Calculated properties

Within GGA-PBEsol, the band of the O-H stretch of hydrogen-bonded OH bonded to Si (one mode per cell) at the reacting site after the step O-HfCl3* + H2O2 → O-HfCl2(OOH)* + HCl (earlier: HfCl4 binds at O-H and loses Cl as HCl) on α-cristobalite SiO2(101) surface with 4.9 single silanol groups per nm² (1.6 nm² supercell) (remark: the product may have lower forms) is found to have a mean bond distance of the stretching bonds of 0.998 angstrom.
The band of the symmetric N-H stretch of weakly hydrogen-bonded NH2 bonded to Si (2 modes per cell) at the reacting site after the step N-H* + HfBr4 → N-HfBr3* + HBr on β-Si3N4(0001) (NH2: 6.0 nm⁻², NH: 6.0 nm⁻²) (1.5 nm² supercell) was studied in r2SCAN+rVV10 (remark: the product may have lower forms), where its mean bond distance of the stretching bonds equals 1.013 angstrom, its bond-projected interatomic force constant in Cartesian coordinates equals 40.9 eV/Å² and its hydrogen-to-bromine distance in the hydrogen bond equals 2.59 angstrom.